First-principles data

Within r²SCAN with half a core hole, an O atom (neighbours Ga at 1.83 Å (which has 4 O), Ga at 1.85 Å (4 O), Zn at 1.94 Å (4 O)) in low-density a-InGaZnO4 model with ρ = 5.24 g·cm⁻³ (defect-free, quenched sample 6, 1 eV broadening, energy scale calibrated to ZnO's measured peak) (remark: such values missed their lab check; a learned potential made the glass) is found to have an oxygen K-edge photoabsorption onset (defined by σ reaching 0.25 Mb) of 533.08 eV, an O K-edge XAS centroid (528–548 eV) of 539.24 eV and an energy of the sole O K-edge XANES peak of 536.9 eV.